harmonic transition-state theory on optB88-vdW//rev-vdW-DF2 predicts that CCHCHCHC(C)CHC* → CCHC(C)CHCCHC* + H* on Ru(101̄1) (remark: the same calculation in rev-vdW-DF2 missed its lab check on barriers) has a decadic logarithm of the forward rate coefficient in s⁻¹ at 200 °C of 4.6, a decadic logarithm of the forward rate coefficient in s⁻¹ at 300 °C of 6.1, a decadic logarithm of the forward rate coefficient in s⁻¹ at 400 °C of 7.2 and a log10 of the reverse rate coefficient in s⁻¹ per surface site at 300 °C, for unit coverages of the reacting species of 2.2.
harmonic transition-state theory on optB88-vdW//rev-vdW-DF2 predicts that the reaction Mo((CH3)3CN)2(N(CH3)2)2* → Mo((CH3)3CN)2(CH3NCH2)(N(CH3)2)* + H* on Mo(110) precovered with 4.6 H per nm² (1.75 nm² surface supercell) (remark: the same calculation in rev-vdW-DF2 missed its lab check on clean surfaces' barriers; may be too fast, as any rise to the separated fragments isn't counted) has a decadic logarithm of the forward rate coefficient in s⁻¹ at 200 °C of 9.6, a decadic logarithm of the forward rate coefficient in s⁻¹ at 300 °C of 10.2, a decadic logarithm of the forward rate coefficient in s⁻¹ at 400 °C of 10.7 and a base-10 logarithm of the reaction probability per incident gas molecule at 300 °C, if not blocked by the layer of 0.0.